Simulation summary

Formula & System & Method & Remark & Result \\
\hline
nitrogen segregated at the Mo(110)∥Ru(0001) coincidence interface & lowest-energy site, 1 solute per 1.05 nm², 15:16 coincidence of surface cells, 24.7° rotation, Ru strained 3% and 0.9% & r2SCAN & an idealized interface, with no sites tried inside the Ru & shortest N-Mo distance from the solute 1.97 Å; Bader charge of the N solute -1.55 e; Voronoi volume of the N solute 9.4 Å³ \\
N segregant at the coincidence interface between Mo(110) and β-Si$_{3}$N$_{4}$(0001) & optimal segregation site, A = 1.05 nm² per solute, coincidence lattice of 15:2 surface meshes, azimuthal rotation 19.5°, Si$_{3}$N$_{4}$ strained by 3.6% and 1.5% & r2SCAN & an idealized interface, with no sites tried inside the Si3N4 & shortest N-Mo distance from the solute 1.95 Å; Bader charge of the N solute -1.46 e; Hirshfeld magnetic moment of the N solute 0.00 μB; Voronoi volume of the N solute 10.6 Å³ \\